Q: What does r2SCAN+rVV10 give for an unsupported (112) nanosheet comprising 8 cationic layers of t-HfO$_{2}$ (P42/nmc) (orientation given for a 3.6 × 3.6 × 5.2 Å bulk cell, 2×1 slab cell, adsorbate-free) (remark: not checked against measurements; it may have no barrier to the lower form; only metastable)?
A: The mean cation Bader charge in cation layer 1 (counted from the surface, mean of both faces) is 2.59 e, the mean cation Bader charge in cation layer 2 (counted from the surface, mean of both faces) is 2.63 e, the mean cation Bader charge in cation layer 3 (counted from the surface, mean of both faces) is 2.68 e and the mean cation Bader charge in cation layer 4 (counted from the surface, mean of both faces) is 2.67 e.

Q: What does r2SCAN+rVV10 give for an unsupported (001) nanosheet comprising 6 cationic layers of orthorhombic Pca21-ZrO$_{2}$ (polar c axis, 27 Å² surface cell with 3 H$_{2}$O adsorbed per face and 1 H⁺ moved from the P+ face to the P− face) (remark: not checked against measurements)?
A: The mean cation Bader charge in cation layer 1 (counted from the polarization's positive face) is 2.69 e, the mean cation Bader charge in cation layer 2 (counted from the polarization's positive face) is 2.68 e, the mean cation Bader charge in cation layer 3 (counted from the polarization's positive face) is 2.68 e, the mean cation Bader charge in cation layer 4 (counted from the polarization's positive face) is 2.68 e, the mean cation Bader charge in cation layer 5 (counted from the polarization's positive face) is 2.68 e and the mean cation Bader charge in cation layer 6 (counted from the polarization's positive face) is 2.70 e.